Calculated properties

3-layer stack of MoSi2N4 in AbBcBbA BcCaCcB CbBaBbC stacking, anion positions in capital letters, lowest atomic plane first; rev-vdW-DF2 (remark: not checked against measurements); distance between neighboring atomic planes at the interface of layers 1 and 2 from the bottom: 2.994 Å; distance between neighboring atomic planes at the interface of layers 2 and 3 from the bottom: 2.892 Å
reaction Ta((CH3)3CN)(N(CH3)2)2(NH3)* → Ta((CH3)3CN)(N(CH3)2)2(NH2)* + H* on N-terminated ε-TaN(10-11); harmonic transition-state theory on RPBE//rev-vdW-DF2; decadic logarithm of the forward rate coefficient in s⁻¹ at 200 °C: 4.3; decadic logarithm of the forward rate coefficient in s⁻¹ at 300 °C: 5.7; decadic logarithm of the forward rate coefficient in s⁻¹ at 400 °C: 6.8; base-10 logarithm of the per-site reverse rate constant in s⁻¹ at 300 °C and unit coverages: 4.0